First-principles data

[DFT-r2SCAN] Cu3AlS4 (I-42m): mean density of states in a window of roughly ±0.4 eV centred on E_F = 0.606 states/eV per atom